Calculated properties

Formula; Case; Theory; Remark; Result
BaTiO3-based perovskite alloy with 1 La on the Ba sublattice and 1 Sc on the Ti sublattice per 8 formula units; single SQS, zero stress, space group R3m, pseudocubic axes a ≤ b ≤ c; PBEsol on r²SCAN+rVV10 geometries; not checked against measurements; "site-averaged aa component of the Ti Born effective charge tensor 6.11 e; mean Born effective charge Z*bb of Ti 6.11 e; mean titanium Born dynamical charge along c 6.11 e; site-averaged aa component of the Sc Born effective charge tensor 5.00 e; mean Born effective charge Z*bb of Sc 5.00 e; mean scandium Born dynamical charge along c 5.00 e"
Ruddlesden-Popper Sr5Ti4O13 with 4 Sr replaced by Ba per 2 formula units; lowest arrangement found, stress-free, space group Fmm2, the ideal Ruddlesden-Popper cell's axes a ≤ b; PBEsol on r²SCAN+rVV10 geometries; not checked against measurements; "site-averaged aa component of the Ti Born effective charge tensor 6.89 e; mean Born effective charge Z*bb of Ti 6.89 e; mean titanium Born dynamical charge along c 6.29 e; site-averaged aa component of the O Born effective charge tensor -3.11 e; mean Born effective charge Z*bb of O -3.11 e; mean oxygen Born dynamical charge along c -2.99 e"
rutile TiO2 with 1 Dy for Ti and 1 interstitial H in 16 formula units; lowest arrangement found, stress-free, space group P1, the ideal rutile cell's axes a ≤ b; PBEsol on r²SCAN+rVV10 geometries; "not checked against measurements; the rutile cell can't hold a distortion that may lower it"; "site-averaged aa component of the Ti Born effective charge tensor 5.96 e; mean Born effective charge Z*bb of Ti 6.03 e; mean titanium Born dynamical charge along c 7.28 e; site-averaged aa component of the Dy Born effective charge tensor 4.47 e; mean Born effective charge Z*bb of Dy 4.53 e; mean dysprosium Born dynamical charge along c 4.92 e"
anatase TiO2:Gd,Ta (1 Gd and 1 Ta at Ti sites, 16-formula-unit cell); energetically preferred among sampled configurations, mechanically free, P1 structure, axes a ≤ b of the anatase parent cell; PBEsol on r²SCAN+rVV10 geometries; not checked against measurements; "site-averaged aa component of the Ti Born effective charge tensor 6.26 e; mean Born effective charge Z*bb of Ti 6.32 e; mean titanium Born dynamical charge along c 5.47 e; site-averaged aa component of the Gd Born effective charge tensor 4.40 e; mean Born effective charge Z*bb of Gd 4.39 e; mean gadolinium Born dynamical charge along c 4.27 e"